Q: What does r2SCAN+U give for Cu3Mo4O12 (R-3)?
A: The fully spin-polarised energy range at the top of the valence band is 0.51 eV and the energy separation between the spin-up and spin-down conduction band minima is 0.83 eV.

Q: What does DFT (r2SCAN) give for ScNi4Ga8 (I4/mmm, no. 139)?
A: The reflectance at 450 nm is 52 %, the reflectance at 550 nm is 54 %, the reflectance at 633 nm is 51 % and the reflectance at 650 nm is 52 %.

Q: What does r2SCAN+U give for FeAu3O6 (C2/m, no. 12)?
A: The average Bader volume of Fe is 7.7 Å³, the average Bader volume of Au is 17.7 Å³ and the average Bader volume of O is 11.5 Å³.

Q: What does r2SCAN+rVV10 give for CrHfSe4 (C2/m, no. 12)?
A: The net spin moment is 0.40 μ_B/atom.

Task: estimate the DFT (r2SCAN) result for SrZnAl2 (Cmcm).
Answer: absolute value of eQV_zz/h at the zinc nucleus 6.62 MHz, highest nuclear quadrupole resonance frequency of zinc 1.87 MHz, zz component of the Al electric-field-gradient tensor in its principal axis system 1.30 ×10²¹ V/m², EFG asymmetry (Al) 0.76, absolute value of eQV_zz/h at the aluminum nucleus 4.60 MHz and highest nuclear quadrupole resonance frequency of aluminum 1.27 MHz

Task: estimate the DFT (r2SCAN) result for Ti4FeRh5 (P4/mmm, no. 123).
Answer: L* 75, CIELAB a* 0.00, b* value -2 and chroma C* 2

Q: What does r2SCAN+rVV10 give for La4Sb2N2Se (C2/m, no. 12)?
A: The volume-specific absorption cross-section σ_abs/V of a small sphere in H₂O (400–700 nm) is 6.4 μm²/μm³ and the volume-specific absorption cross-section σ_abs/V of a small sphere in H₂O (700–1350 nm) is 2.1 μm²/μm³.

Task: estimate the DFT (r2SCAN) result for HfMn2Ga4 (I4/mmm, no. 139).
Answer: formation enthalpy -0.29 eV/atom

Q: What does r2SCAN+rVV10 give for Ba2Ni2Si (R-3m, no. 166)?
A: The N_5d(EF) of Ba in states/(eV·Ba atom) is 0.63, the N_3d(EF) of Ni in states/(eV·Ni atom) is 0.41 and the N_3p(EF) of Si in states/(eV·Si atom) is 0.30.

Task: estimate the DFT (r2SCAN) result for Rh2ZrAl (I4/mmm).
Answer: zz component of the Rh electric-field-gradient tensor in its principal axis system 0.58 ×10²¹ V/m², EFG asymmetry (Rh) 0.00, zz component of the Zr electric-field-gradient tensor in its principal axis system -0.11 ×10²¹ V/m², EFG asymmetry (Zr) 0.00, absolute value of eQV_zz/h at the zirconium nucleus 0.483 MHz and highest nuclear quadrupole resonance frequency of zirconium 0.145 MHz

Task: estimate the DFT (r2SCAN) result for Ti5TaCo6 (Cmmm, no. 65).
Answer: magnitude of the spin contribution to the titanium magnetic moment in the presence of SOC 0.19 μB, magnitude of the spin contribution to the cobalt magnetic moment in the presence of SOC 1.43 μB and total spin mag. moment incl. SO coupling 6.40 μB per formula unit

Task: estimate the r2SCAN+rVV10 result for Ti2NbS6 (C2/m, no. 12).
Answer: bulk modulus B0 43 GPa

Task: estimate the DFT (r2SCAN) result for Ni9GeAs2 (P4/mmm, no. 123).
Answer: NN Ni–As separation 2.50 Å, NN Ni–Ge separation 2.50 Å and NN Ni–Ni separation 2.50 Å

Q: What does hybrid DFT (HSE06) give for Sc3Ir3Ge2Si (P-62m, no. 189)?
A: The computed Eg is 0.00 eV.

Q: What does DFT (r2SCAN) give for TaNbNiRh (P4mm, no. 99)?
A: The bulk modulus B0 is 222 GPa.

Task: estimate the DFT (r2SCAN) result for Co3ZnAl4 (P4/mmm).
Answer: logarithmic volume derivative of the magnetic moment 1.93 and bulk modulus 147 GPa

Task: estimate the r2SCAN+rVV10 result for Cs4Y3NpSe8 (R-3m).
Answer: formation enthalpy -1.98 eV/atom

Task: estimate the DFT (r2SCAN) result for Ti2Ir3Ga2 (R-3m, no. 166).
Answer: N_3d(EF) of Ti in states/(eV·Ti atom) 0.30, N_5d(EF) of Ir in states/(eV·Ir atom) 0.17, N_4s(EF) of Ga in states/(eV·Ga atom) 0.036 and N_4p(EF) of Ga in states/(eV·Ga atom) 0.16

Task: estimate the DFT (r2SCAN) result for Mg6In2Al (P-62m).
Answer: L* 93, CIELAB a* 0.00, b* value -1 and chroma C* 1

Q: What does DFT (r2SCAN) give for Cs2Al2ZrMo6O24 (P-1)?
A: The 4d orbital population per Mo atom (occupied states) is 3.4, the occupied Mo 4d band center relative to the valence band maximum is -3.56 eV, the 2p orbital population per O atom (occupied states) is 4.8 and the occupied O 2p band center relative to the valence band maximum is -1.93 eV.

Task: estimate the DFT (r2SCAN) result for W3MoCr4 (P4/mmm, no. 123).
Answer: ε2^inter(0.5 eV) 32, ε2^inter(0.75 eV) 48, ε2^inter(1 eV) 56, ε2^inter(1.25 eV) 53, ε2^inter(1.5 eV) 35 and ε2^inter(2 eV) 31

Task: estimate the r2SCAN+rVV10 result for RbLiTeCl6 (P312, no. 149).
Answer: V/N 30.1 Å³ per atom

Task: estimate the DFT (r2SCAN) result for MgAl2O4 (Imma, no. 74).
Answer: mean Bader charge on magnesium atoms 1.75 e, mean Bader charge on aluminum atoms 2.57 e and mean Bader charge on oxygen atoms -1.72 e

Task: estimate the DFT (r2SCAN) result for Ta2Cu (I4/mcm).
Answer: density of states at the Fermi energy including spin-orbit interaction 0.62 per eV per atom and cohesive energy including spin-orbit coupling 6.28 eV/atom